| formula | space group | case | experiment | functional | result |
|---|---|---|---|---|---|
| cubic Zr<sub>7</sub>Pd<sub>16</sub>Ga<sub>8</sub>Pb | Fm-3m | - | - | r²SCAN | net magnetization 0.00 μ_B/atom |
| monoclinic MgPTe<sub>3</sub> | C2/m | (001) face | - | r2SCAN+rVV10 | surface energy 0.13 J m-2 |
| orthorhombic CaPtCd<sub>2</sub> | Cmcm | (130) face | - | r²SCAN | work function Φ 3.63 eV |
| CdGa4Sb4Se | Imm2 | - | - | r²SCAN | ΔH<sub>f</sub> -0.31 eV/atom |
| alpha-Ta5Si3 | I4/mcm | (001) surface | - | r²SCAN | surface energy 2.36 J m-2 |
| Na5H13C4P2O16 | C2/c | - | - | HSE | calculated E<sub>g</sub> 7.00 eV |
| HfMnGe | P-62m | - | - | r²SCAN | mean atomic volume 16.6 Å³ per atom |
| monoclinic BiInO<sub>4</sub> | P2/c | - | - | r2SCAN+rVV10 | area-averaged γ of the equilibrium crystal shape (ECS) 1.21 J m-2; fraction of the Wulff shape covered by the predominant {hkl} family 27 %; ECS flatness 1.05; elongation of the equilibrium crystal shape 1.04; Wulff crystal sphericity 0.93; formation energy E<sub>f</sub> of 5 nm NPs -1.243 eV/atom |
| monoclinic Bi<sub>2</sub>ZnTiO<sub>6</sub> | Cm | - | - | HSE | calculated lowest direct bandgap 3.71 eV |
| cubic CsVN<sub>2</sub> | Fd-3m | - | - | the study of doping limits (r2SCAN, against HSE06's band edges) | n-type Fermi-level limit below E<sub>C</sub> -1.126 eV; lowest Fermi level attainable by p-type doping, referenced to the VBM -0.13 eV |
| triclinic Ag<sub>4</sub>Zn<sub>3</sub>Al<sub>2</sub> | P-1 | (010) face | - | r2SCAN+rVV10 | work function Φ 4.38 eV |
| monoclinic BaGa<sub>2</sub>As<sub>2</sub> | P2<sub>1</sub>/c | (121) face | - | the study of adsorption in HSE06+D4 (starting from r2SCAN's structures) | O adsorption energy (HSE06+D4) -0.43 eV; S adsorption energy (HSE06+D4) -1.15 eV; E<sub>ads</sub>(O) − E<sub>ads</sub>(S) (HSE06+D4) 0.722 eV |
| orthorhombic NaTlS<sub>3</sub> | Cmc2<sub>1</sub> | - | - | r2SCAN+rVV10, without spin-orbit coupling, averaged at 300 K, over all directions | mean hole effective mass m<sub>h</sub>* 1.30 m_0 |
| cubic Sc<sub>3</sub>InO | Pm-3m | - | - | r²SCAN | ΔH<sub>f</sub> -1.61 eV/atom |
| La2ZrO5 | C2/c | - | - | HSE | calculated E<sub>g</sub> 4.80 eV |
| orthorhombic ZrNb<sub>2</sub>Tc | Immm | - | - | r²SCAN | net magnetization 0.00 μ_B/atom |
| CaCu5-type YCu<sub>5</sub> | P6/mmm | - | - | r²SCAN | rigidity modulus 49 GPa; Young modulus 130 GPa |
| hexagonal LaNi<sub>2</sub>Zn<sub>3</sub> | P6/mmm | - | - | r²SCAN | bulk modulus B<sub>0</sub> 106 GPa |
| hexagonal Sc<sub>2</sub>InN | P6<sub>3</sub>/mmc | (10-10) face | - | GGA-PBEsol | work function Φ 3.54 eV |
| epsilon-Bi<sub>2</sub>O<sub>3</sub> | Pccn | - | Bi2O3 (α): band gap 2.85 eV (indirect) | HSE | calculated E<sub>g</sub> 3.27 eV |
| MnGe2O6 | P42/mnm | - | - | HSE | calculated E<sub>g</sub> 3.06 eV |
| cubic double perovskite Ba<sub>2</sub>ScTaO<sub>6</sub> | - | - | - | r2SCAN+rVV10 | rigidity modulus 106 GPa; Young modulus 263 GPa |
| Cs2ZrCl6 | Fm-3m | (111) surface | - | the study of adsorption in HSE06+D4 (starting from r2SCAN+rVV10's structures) | CO adsorption energy (HSE06+D4) -0.16 eV |
| tetragonal Ag<sub>2</sub>GaBSe<sub>4</sub> | I-4 | - | - | r²SCAN | mean atomic volume 22.0 Å³ per atom |
| cubic Hf<sub>2</sub>TaN<sub>4</sub> | Fd-3m | (311) face | - | r²SCAN | surface energy 1.70 J m-2 |
| tetragonal Ga<sub>2</sub>SnTe | I-42d | - | - | r²SCAN | mean atomic volume 30.0 Å³ per atom |
| tetragonal Fe<sub>6</sub>Ga<sub>2</sub>B | P4/mmm | - | - | r²SCAN | net magnetization 1.58 μ_B/atom |
| orthorhombic BaLaAlO<sub>4</sub> | P2<sub>1</sub>2<sub>1</sub>2<sub>1</sub> | - | - | r²SCAN | mean atomic volume 14.9 Å³ per atom |
| Ga4SnBi2Te | I-42m | - | - | HSE06+D3 | crystal density 6.62 g/cm3; ΔE vs. competing phases 41 meV/atom |
| hexagonal ordered Sc<sub>1.5</sub>Al<sub>0.5</sub>N | P6<sub>3</sub>/mmc | (10-11) face | - | r2SCAN+rVV10 | surface energy 1.76 J m-2 |
| tetragonal LiYSc<sub>2</sub>Te<sub>4</sub> | I4/mmm | (100) face | - | r²SCAN | r2SCAN-calculated energy of nondissociative adsorption of NH<sub>3</sub> -1.08 eV |
| orthorhombic ordered MgTe<sub>0.75</sub>Se<sub>0.25</sub> | Pmn2<sub>1</sub> | - | - | r2SCAN+rVV10 | net magnetization 0.00 μ_B/atom |